Simulation summary

We ran r²SCAN on Zr3Nb2Ge3B [Cmc21, no. 36] and found that its average volume per atom is 17.4 Å³ per atom.
We ran r²SCAN on LiPdAgH3 [P3m1, no. 156] and found that its average volume per atom is 9.1 Å³ per atom.
We ran HSE on B3PS2 [R3m, no. 160] and found that its average volume per atom is 14.1 Å³ per atom.
We ran r²SCAN on NaCaBi [Pnma, no. 62] and found that its average volume per atom is 33.0 Å³ per atom.
We ran r²SCAN on Y3Pd2 [R-3, no. 148] and found that its average volume per atom is 24.5 Å³ per atom.
We ran r²SCAN on K2LaYO4 [C2/m, no. 12] and found that its average volume per atom is 17.3 Å³ per atom.
When Tl2Mg(CO3)2 [R-3m, no. 166] is calculated with r²SCAN, the average volume per atom is 14.2 Å³ per atom.
We ran r²SCAN+rVV10 on RbIr2P2 [I4/mmm, no. 139] and found that its average volume per atom is 20.8 Å³ per atom.
We ran r²SCAN on Zr2PdSb3 [P-4m2, no. 115] and found that its average volume per atom is 22.5 Å³ per atom.
We ran r²SCAN on SrAg2Sb2 [I4/mmm] and found that its average volume per atom is 26.3 Å³ per atom.
When ThPd2Be2 [I4/mmm, no. 139] is calculated with GGA-PBEsol, the average volume per atom is 15.5 Å³ per atom.
We ran r²SCAN on Li3Pd2Bi2 [R3m, no. 160] and found that its average volume per atom is 18.9 Å³ per atom.